rhombohedral Ru4Mn2NbTa (R-3m), -1% (0001) biaxial strain by PBE -> strain perpendicular to the (0001) plane 0.777 %
trigonal Ge3Sn (P-3m1), +1.6% (0001) biaxial strain by PBEsol -> strain perpendicular to the (0001) plane -0.665 %
rhombohedral GaAlO3 (R-3), +3% (0001) biaxial strain by PBEsol -> strain perpendicular to the (0001) plane -1.809 %
rhombohedral Ni2PtCo2 (R-3m), +0.8% (0001) biaxial strain by PBEsol -> strain perpendicular to the (0001) plane -0.498 %